- a shorted capacitor of polar (Pca21) Hf0.5Zr0.5O2 (001) between W(110) electrodes, 8 cation planes thick, ordered alloy, bcc W strained to fit the film, abrupt single-domain model, polarization counted from cubic fluorite, with Nb in place of all the outermost cations and 1/2 O added for each outermost cation at its top interface, polarized away from the top interface: RPBE on r2SCAN+rVV10 geometries (remark: not checked against measurements) shift of the top interface's electron barrier from the stoichiometric interface's 0.16 eV
- short-circuited metal-ferroelectric-metal capacitor with (001)-oriented Pca21 Hf0.5Zr0.5O2 and RuAl(110) electrodes, 8 cation layers, ordered alloy, CsCl-structure RuAl lattice-matched to the film, abrupt monodomain, P measured from cubic fluorite, top interface with an extra 1/2 H per outermost cation, polarization directed away from the top interface: PBEsol on r2SCAN+rVV10 geometries (remark: not checked against measurements) shift of the top interface's electron barrier from the stoichiometric interface's -0.09 eV
- polar Pca2_1 Hf0.5Zr0.5O2(001) slab between the (110) faces of two molybdenum electrodes shorted together, 8 cation planes thick, ordered alloy, bcc Mo strained to fit the film, abrupt single-domain model, polarization counted from cubic fluorite, with 1/6 O removed for each outermost cation at its top interface, polarized toward the top interface: RPBE on r2SCAN+rVV10 geometries (remark: not checked against measurements) shift of the top interface's electron barrier from the stoichiometric interface's 0.13 eV
- a shorted capacitor of tetragonal (P4mm) BaTiO3 (001) between Pt(001) electrodes, 17 cation planes thick, ending in TiO2, fcc Pt strained to fit the film, abrupt single-domain model, with Hf in place of all the outermost cations at its top interface, polarized toward the top interface, reached by spontaneous reversal from the opposite polarity: TASK on r2SCAN+rVV10 geometries (remark: not checked against measurements; carriers spilled into the film in r2SCAN+rVV10, so barriers and fields reflect a pinned band edge, not the interface in the reference capacitor) shift of the top interface's electron barrier from the stoichiometric interface's (with the stoichiometric capacitor polarized the opposite way) 0.34 eV